monoclinic MgAs$_3$P (No. 7) / hybrid DFT (HSE06) / D$_{calc}$ 4.138 g cm⁻³ / ⟨d$_{NN}$⟩ 2.398 Å / unit-cell edge length a 5.332 Å / length of lattice vector b 5.373 Å / c-axis length 7.928 Å / conventional unit cell angle β 98.33 deg
TaW3 (Immm), -2% biaxial strain in the (001) plane / hybrid DFT (HSE06) / theoretical E$_g$ 0.00 eV